Simulation summary

Compound & Space group & Functional & Result \\
\hline
AlYb2Ge3 & Pnma, No. 62 & DFT (r2SCAN) & average partial charge on ytterbium by Bader partitioning 1.40 e; average partial charge on aluminum by Bader partitioning 1.55 e; average partial charge on germanium by Bader partitioning -1.45 e \\
AuPt2Pd4 & C2/m, No. 12 & DFT (r2SCAN) & average partial charge on palladium by Bader partitioning 0.09 e; average partial charge on platinum by Bader partitioning -0.12 e; average partial charge on gold by Bader partitioning -0.12 e \\
PaNd2K2Se6 & C2/m, No. 12 & r2SCAN+rVV10 & average partial charge on potassium by Bader partitioning 0.82 e; average partial charge on neodymium by Bader partitioning 1.88 e; average partial charge on protactinium by Bader partitioning 2.11 e; average partial charge on selenium by Bader partitioning -1.25 e \\
Sc2PtMgO6 & R-3, No. 148 & DFT (r2SCAN) & average partial charge on magnesium by Bader partitioning 1.76 e; average partial charge on platinum by Bader partitioning 1.62 e; average partial charge on scandium by Bader partitioning 2.08 e; average partial charge on oxygen by Bader partitioning -1.26 e \\
RhPd3Te2 & Ibam, No. 72 & DFT (r2SCAN) & average partial charge on palladium by Bader partitioning -0.11 e; average partial charge on rhodium by Bader partitioning -0.14 e; average partial charge on tellurium by Bader partitioning 0.24 e \\
Ru3S8 & R-3 & DFT (r2SCAN) & average partial charge on ruthenium by Bader partitioning 0.72 e; average partial charge on sulfur by Bader partitioning -0.27 e \\
AgGa2Al5 & I4/mmm & DFT (r2SCAN) & average partial charge on silver by Bader partitioning -0.81 e; average partial charge on gallium by Bader partitioning -0.68 e; average partial charge on aluminum by Bader partitioning 0.43 e \\
In4Sn4Bi3 & P-1 & r2SCAN+rVV10 & average partial charge on indium by Bader partitioning 0.13 e; average partial charge on tin by Bader partitioning -0.02 e; average partial charge on bismuth by Bader partitioning -0.15 e \\
AlSc2Na3Se6 & C2/m, No. 12 & DFT (r2SCAN) & average partial charge on sodium by Bader partitioning 0.86 e; average partial charge on scandium by Bader partitioning 1.82 e; average partial charge on aluminum by Bader partitioning 2.22 e; average partial charge on selenium by Bader partitioning -1.41 e \\
ZnNi3Sr2Ge4 & P-4m2, No. 115 & DFT (r2SCAN) & average partial charge on strontium by Bader partitioning 1.35 e; average partial charge on nickel by Bader partitioning -0.39 e; average partial charge on zinc by Bader partitioning 0.10 e; average partial charge on germanium by Bader partitioning -0.41 e \\
Ga2PdHf & P4/mmm, No. 123 & DFT (r2SCAN) & average partial charge on hafnium by Bader partitioning 1.53 e; average partial charge on palladium by Bader partitioning -0.98 e; average partial charge on gallium by Bader partitioning -0.27 e \\
Zn5Ag4Rh & P4/mmm, No. 123 & DFT (r2SCAN) & average partial charge on rhodium by Bader partitioning -0.58 e; average partial charge on silver by Bader partitioning -0.27 e; average partial charge on zinc by Bader partitioning 0.33 e \\
Ir2ScYGe4 & Immm, No. 71 & DFT (r2SCAN) & average partial charge on yttrium by Bader partitioning 1.79 e; average partial charge on scandium by Bader partitioning 1.60 e; average partial charge on iridium by Bader partitioning -1.44 e; average partial charge on germanium by Bader partitioning -0.13 e \\
YZrSi & P4/nmm & DFT (r2SCAN) & average partial charge on yttrium by Bader partitioning 1.59 e; average partial charge on zirconium by Bader partitioning 0.64 e; average partial charge on silicon by Bader partitioning -2.22 e \\
PtMoTiZr & F-43m, No. 216 & DFT (r2SCAN) & average partial charge on zirconium by Bader partitioning 1.49 e; average partial charge on titanium by Bader partitioning 1.36 e; average partial charge on molybdenum by Bader partitioning -0.74 e; average partial charge on platinum by Bader partitioning -2.11 e \\
Sc5SiSe4 & I4/m, No. 87 & DFT (r2SCAN) & average partial charge on scandium by Bader partitioning 1.60 e; average partial charge on silicon by Bader partitioning -2.06 e; average partial charge on selenium by Bader partitioning -1.48 e \\
NiZr2Si3 & Fmmm, No. 69 & DFT (r2SCAN) & average partial charge on zirconium by Bader partitioning 1.58 e; average partial charge on nickel by Bader partitioning -1.30 e; average partial charge on silicon by Bader partitioning -0.62 e \\
ZnNi15Si4 & P4/mmm, No. 123 & DFT (r2SCAN) & average partial charge on nickel by Bader partitioning -0.14 e; average partial charge on zinc by Bader partitioning 0.32 e; average partial charge on silicon by Bader partitioning 0.46 e \\
Ag2Li2Cl5 & Ima2, No. 46 & DFT (r2SCAN) & average partial charge on lithium by Bader partitioning 0.91 e; average partial charge on silver by Bader partitioning 0.73 e; average partial charge on chlorine by Bader partitioning -0.65 e \\
AlZrPt2 & Pnma, No. 62 & DFT (r2SCAN) & average partial charge on platinum by Bader partitioning -1.92 e; average partial charge on zirconium by Bader partitioning 1.83 e; average partial charge on aluminum by Bader partitioning 2.00 e \\
AlZn2Au4La & R-3m, No. 166 & DFT (r2SCAN) & average partial charge on lanthanum by Bader partitioning 1.70 e; average partial charge on gold by Bader partitioning -1.12 e; average partial charge on zinc by Bader partitioning 0.44 e; average partial charge on aluminum by Bader partitioning 1.88 e \\
Pt4NiSr2Sb3 & P-4m2, No. 115 & DFT (r2SCAN) & average partial charge on strontium by Bader partitioning 1.44 e; average partial charge on nickel by Bader partitioning 0.21 e; average partial charge on platinum by Bader partitioning -1.04 e; average partial charge on antimony by Bader partitioning 0.36 e \\
B2 TiCu & Pm-3m & DFT (r2SCAN) & average partial charge on titanium by Bader partitioning 1.23 e; average partial charge on copper by Bader partitioning -1.23 e \\
Co3ScGeC & P6/mmm, No. 191 & DFT (r2SCAN) & average partial charge on scandium by Bader partitioning 1.59 e; average partial charge on cobalt by Bader partitioning -0.08 e; average partial charge on germanium by Bader partitioning -0.32 e; average partial charge on carbon by Bader partitioning -1.02 e \\